We ran DD-PBE0 on HSE06 geometries on Ga on Al's site next to interstitial H in α-Al2O3 (R-3c) (charge 0, spin 1/2, about C3 symmetry, nucleus: Al with 6 O at 1.89 to 1.96 Å and 1 H at 1.96 Å, 1.96 Å from the atom with the most spin) (remark: this charge is never the stable one; the isotropic part lacks core polarization) and found that its isotropic ²⁷Al HFCC is -26.6 MHz and its b(²⁷Al) = (A∥ − A_iso)/2 is 2.02 MHz. We ran r2SCAN on HSE06 geometries on a pair made of sulfur incorporated on the nitrogen sublattice and germanium incorporated on the aluminum sublattice in aluminum nitride (charge +1, spin 1/2, about Cs symmetry, nucleus: Al with 4 N at 1.88 to 1.90 Å, 4.92 Å from the atom with the most spin, mean of 2 alike) (remark: this charge is never the stable one; the isotropic part lacks core polarization) and found that its isotropic ²⁷Al HFCC is 17.2 MHz and its b(²⁷Al) = (A∥ − A_iso)/2 is 1.02 MHz.